DFT results

When the bond-breaking step N2H4* → NH2NH* + hydrogen adatom on molybdenum (321) with a preadsorbed CH2CHCH2 density of 2.7 nm⁻² (supercell area of 1.11 nm²) is calculated with RPBE//rev-vdW-DF2, the reverse barrier referenced to the products adsorbed separately is 1.32 eV and the ETS(covered) − ETS(clean), both relative to the gas phase is 0.60 eV.
When dissociation of adsorbed SiH2Cl2 into SiH2Cl* and Cl* on the Ni/Si-terminated (111) surface of NiSi at a Cp precoverage of 1.9 nm⁻² (supercell area of 1.54 nm²) is calculated with rev-vdW-DF2 (remark: this method missed its lab check on clean surfaces' barriers; getting through the layer probably has a higher barrier; only an estimate, as no saddle converged), the reverse barrier referenced to the products adsorbed separately is 1.52 eV and the apparent activation energy relative to the gas-phase reactant is -0.42 eV.